α-cristobalite SiO2(101) with 4.9 single silanols per nm², band of the Si-O stretch of OH bonded to Si (mixed with the bend of OH bonded to Si; motion of the slab's own bonds; 5 modes per cell) at the reacting site before the step O-SiMe3* + SiCl4 → O-SiCl3* + SiMe3Cl (earlier: SiMe3(NMe2) binds at O-H and loses NMe2 as HNMe2), 1.6 nm² cell / PBEsol (remark: not checked against measurements) / integrated IR absorption intensity per cell, polarised along the surface normal 340 km/mol